{"formula": "cubic ordered CdSe0.25S0.75", "sg": "Pm-3m", "xc": "revPBE", "remark": "doubtful", "density of states within about 0.4 eV of the Fermi energy [states/eV per atom]": 0.078}
{"formula": "tetragonal LiAg", "sg": "I41/amd", "xc": "WC", "density of states within about 0.4 eV of the Fermi energy [states/eV per atom]": 0.295, "orientationally averaged unscreened plasma frequency [eV]": 6.878, "intraband plasma frequency ωp (E ∥ ab) [eV]": 6.298, "Drude plasma energy ħω_p along the c axis [eV]": 7.912, "ρ0λ averaged over transport directions [10⁻¹⁶ Ω m²]": 10.44, "resistivity–mean free path product in the basal plane [10⁻¹⁶ Ω m²]": 12.00}
{"formula": "trigonal Li2CaAg3", "sg": "P-3m1", "xc": "PBE+D3(BJ)", "density of states within about 0.4 eV of the Fermi energy [states/eV per atom]": 0.378}
{"formula": "NbWSe3Te", "sg": "P3m1", "xc": "rVV10", "remark": "doubtful", "density of states within about 0.4 eV of the Fermi energy [states/eV per atom]": 0.472}
{"formula": "rutile-type iridium(IV) oxide", "case": "W_{Ir}, 1 in 8", "xc": "TPSS", "density of states within about 0.4 eV of the Fermi energy [states/eV per atom]": 0.458}
{"formula": "monoclinic Sn5PbC2Ge4", "sg": "C2", "xc": "PBEsol+D3", "density of states within about 0.4 eV of the Fermi energy [states/eV per atom]": 0.199}
{"formula": "monoclinic ordered Ge0.25Sn0.75", "sg": "P2/m", "case": "V_{Ge}^0, 32-atom cell", "xc": "PBE+D3(BJ)", "density of states within about 0.4 eV of the Fermi energy [states/eV per atom]": 0.229}
{"formula": "orthorhombic NbPS", "sg": "Immm", "case": "S_{P}^0, 30-atom cell", "xc": "r2SCAN meta-GGA", "remark": "doubtful", "density of states within about 0.4 eV of the Fermi energy [states/eV per atom]": 0.498}
{"formula": "CoTiF6", "sg": "Fm-3m", "xc": "r²SCAN+rVV10", "remark": "not the ground state", "density of states within about 0.4 eV of the Fermi energy [states/eV per atom]": 0.493, "electron spin polarization in an energy window around EF [%]": -100, "highest spin moment of any atom [Bohr magnetons]": 2.661}
{"formula": "trigonal HfZrTiN3", "sg": "P3m1", "case": "V_{N}^0 (next to 3 Ti and 3 Zr), 24-atom cell", "xc": "DFT (PBE)", "density of states within about 0.4 eV of the Fermi energy [states/eV per atom]": 0.394}
{"formula": "rock-salt InP", "sg": "Fm-3m", "case": "neutral In-on-P antisite, 32-atom cell", "xc": "vdW-DF", "density of states within about 0.4 eV of the Fermi energy [states/eV per atom]": 0.383}
{"formula": "rhombohedral RuNi2AgAl4", "sg": "R-3m", "case": "Si_{Al} (next to 1 Ag, 6 Al, 4 Ni and 3 Ru), 6.25% Si", "xc": "DFT (PBE)", "density of states within about 0.4 eV of the Fermi energy [states/eV per atom]": 0.315}
{"formula": "orthorhombic ordered Sn0.5Si0.5C", "sg": "Imm2", "xc": "r2SCAN meta-GGA", "density of states within about 0.4 eV of the Fermi energy [states/eV per atom]": 0.240}
{"formula": "rhombohedral HfWCGe", "sg": "R3m", "case": "O_{C}, 1 in 7", "xc": "DFT (PBE)", "density of states within about 0.4 eV of the Fermi energy [states/eV per atom]": 0.480}
{"formula": "tetragonal HfZr2TiN4", "sg": "P4/mmm", "case": "V_{Hf}^0, 32-atom cell", "xc": "r2SCAN meta-GGA", "density of states within about 0.4 eV of the Fermi energy [states/eV per atom]": 0.357}
{"formula": "hexagonal TaMoN2", "sg": "P-6m2", "xc": "DFT-LDA", "density of states within about 0.4 eV of the Fermi energy [states/eV per atom]": 0.420}
{"formula": "HfWC", "sg": "P3m1", "case": "neutral C vacancy, 27-atom cell", "xc": "DFT (PBEsol)", "density of states within about 0.4 eV of the Fermi energy [states/eV per atom]": 0.512}
{"formula": "tetragonal CaIn2Si2", "sg": "P4mm", "xc": "DFT-LDA", "density of states within about 0.4 eV of the Fermi energy [states/eV per atom]": 0.200}
{"formula": "rhombohedral Ni2AuAlSb2", "sg": "R3m", "case": "Pb_{Sb} (4-fold site), 1 in 8", "xc": "DFT (PBEsol)", "density of states within about 0.4 eV of the Fermi energy [states/eV per atom]": 0.416}
{"formula": "CsCl-type LuAu", "case": "Lu_{Au}^0, 32-atom cell", "xc": "WC", "density of states within about 0.4 eV of the Fermi energy [states/eV per atom]": 0.621}
{"formula": "cubic ordered IrIn1.25Ga0.75", "sg": "P-43m", "case": "Ge_{Ga}, 1 in 6", "xc": "vdW-DF-C09", "density of states within about 0.4 eV of the Fermi energy [states/eV per atom]": 0.464}
{"formula": "tetragonal Sr2AsH", "sg": "P4/mmm", "xc": "DFT (PBEsol)", "density of states within about 0.4 eV of the Fermi energy [states/eV per atom]": 0.068}
{"formula": "tetragonal PdAuPb4", "sg": "I422", "xc": "RPBE", "density of states within about 0.4 eV of the Fermi energy [states/eV per atom]": 0.475, "max. Γ phonon freq. (computed cell) [1/cm]": 121.1}
{"formula": "orthorhombic Ru3Ni2Si10", "sg": "Immm", "xc": "optB88-vdW", "density of states within about 0.4 eV of the Fermi energy [states/eV per atom]": 0.410}
{"formula": "rhombohedral ordered Hf0.25Ti0.75N", "sg": "R-3m", "case": "V_{Hf}^0, 32-atom cell", "xc": "DFT (PBE)", "density of states within about 0.4 eV of the Fermi energy [states/eV per atom]": 0.363}
{"formula": "rhombohedral Mg4InSb", "sg": "R-3m", "case": "N_{i}^0, 24-atom cell", "xc": "DFT (PBEsol)", "density of states within about 0.4 eV of the Fermi energy [states/eV per atom]": 0.236}
{"formula": "cubic ordered Hf0.75Zr0.25N", "sg": "Pm-3m", "xc": "DFT (PBE)", "density of states within about 0.4 eV of the Fermi energy [states/eV per atom]": 0.307}
{"formula": "hexagonal ReSSe", "sg": "P-6m2", "xc": "PBE+D3(BJ)", "density of states within about 0.4 eV of the Fermi energy [states/eV per atom]": 0.769}
{"formula": "γ-molybdenum monocarbide", "sg": "P-6m2", "xc": "DFT (PBEsol)", "density of states within about 0.4 eV of the Fermi energy [states/eV per atom]": 0.222}
{"formula": "tetragonal Fe2Pt3Ni3", "sg": "P4mm", "case": "Au_{Ni} (next to 4 Fe, 6 Ni and 2 Pt), 16.7% Au", "xc": "vdW-DF-cx", "density of states within about 0.4 eV of the Fermi energy [states/eV per atom]": 0.977, "electron spin polarization in an energy window around EF [%]": -50.06, "M_tot per cell [Bohr magnetons]": 17.87, "highest spin moment of any atom [Bohr magnetons]": 3.122}
{"formula": "hexagonal SbTaS2Se2", "sg": "P-6m2", "case": "I_{S}, 25% I", "xc": "PBE+D3(BJ)", "density of states within about 0.4 eV of the Fermi energy [states/eV per atom]": 0.554}
{"formula": "monoclinic Ge3C2", "sg": "Cm", "case": "B_{C} (site 3 of 4), 12.5% B", "xc": "DFT (PBE)", "density of states within about 0.4 eV of the Fermi energy [states/eV per atom]": 0.183}